Calculated properties

Compound & Space group & Method & Result \\
\hline
Hf3Cu4Ga4 & Immm & r²SCAN & avg. Bader vol. (Hf) 14.9 Å³; avg. Bader vol. (Cu) 14.1 Å³; avg. Bader vol. (Ga) 17.1 Å³ \\
monoclinic K$_3$Pr$_2$YS$_6$ & C2/m, no. 12 & r2SCAN+rVV10 & potassium 3p occupation number per atom 6.0; centre of gravity of the occupied K 3p states with respect to the top of the valence band -12.59 eV; praseodymium 5d occupation number per atom 1.8; yttrium 4d occupation number per atom 1.7; sulfur 3p occupation number per atom 4.9; centre of gravity of the occupied S 3p states with respect to the top of the valence band -1.26 eV \\
tetragonal K$_4$NiO$_4$ & P4$_2$/nmc, no. 137 & r2SCAN+U & electric field gradient (EFG) V$_{zz}$ at potassium nuclei 1.81 ×10²¹ V/m²; EFG asymmetry parameter η at the K site 0.63; absolute value of the nuclear quadrupole coupling constant of potassium 2.64 MHz; K NQR frequency ν$_{NQR}$ (highest line) 1.40 MHz; electric field gradient (EFG) V$_{zz}$ at nickel nuclei -13.0 ×10²¹ V/m²; EFG asymmetry parameter η at the Ni site 0.00 \\
ErPtSb & F-43m & r²SCAN & first-neighbor distance r(Er–Pt) 2.83 angstrom; first-neighbor distance r(Pt–Sb) 2.83 angstrom \\
CaNiCoF6 & P42nm & r2SCAN+U & site-averaged Ni spin moment (incl. induced contributions) 2 μ_B; site-averaged Co spin moment (incl. induced contributions) 3 μ_B \\
monoclinic NiTi(PO$_4$)$_2$ & P2$_1$/m, no. 11 & r2SCAN+U & first-neighbor distance r(P–O) 1.49 angstrom; first-neighbor distance r(Ti–O) 1.88 angstrom; first-neighbor distance r(Ni–O) 1.95 angstrom \\
Pb2HgNpO8 & Cmmm & r²SCAN & avg. Bader vol. (Pb) 14.4 Å³; avg. Bader vol. (Hg) 18.1 Å³; avg. Bader vol. (Np) 14.0 Å³; avg. Bader vol. (O) 14.2 Å³ \\
monoclinic AgGaP$_2$O$_7$ & P2$_1$/c, no. 14 & r²SCAN & E above hull 0.0 meV per atom; E$_{coh}$ 4.99 eV per atom; D$_{calc}$ 4.41 g/cm^3 \\